DFT results

[r2SCAN+rVV10] single adatom of Rh at a step of type A (square microfacet) on Pt(111) (remark: this method missed its lab check on barriers; functionals disagree on its spin; the slab's magnetism may be an artefact): hop barrier on the terrace at the top of the step = 0.184 eV, diffusion barrier for hopping along the lower step edge = 0.783 eV, activation energy for hopping down over the step edge, starting at the upper edge = 0.488 eV, excess energy of the hop-down transition state over the terrace-hop transition state = 0.130 eV, interlayer diffusion barrier by the exchange (push-out) mechanism, from the upper step edge = 0.260 eV, step-edge (Ehrlich–Schwoebel) barrier for interlayer exchange, descent saddle minus terrace saddle = -0.098 eV
[RPBE] Nb/Au(111) (single adatom, B step, triangular microfacet) (remark: the same calculation in r2SCAN+rVV10 missed its lab check on barriers): hop barrier on the terrace at the top of the step = 0.149 eV